DFT results

formula, symmetry, system, functional, remark, top optical phonon [cm⁻¹]
Al₄SrO₇, C2/c, -1% axial strain in the [010] direction, DFT (r2SCAN), without LO-TO splitting, 971